Computed values

compound	symmetry	system	method	result
F<sub>6</sub>PbZn	R-3	(01-12)-oriented surface	HSE06, as a correction to r2SCAN+rVV10	IP_HSE06 11.54 eV; depth of the HSE06 conduction band minimum below the vacuum level 7.41 eV
Bi<sub>2</sub>O<sub>7</sub>Se<sub>2</sub>	P-1	(001)-oriented surface	HSE06, as a correction to r2SCAN+rVV10	IP_HSE06 6.92 eV; E<sub>vac</sub> − E<sub>CBM</sub> (HSE06, most stable face) 2.86 eV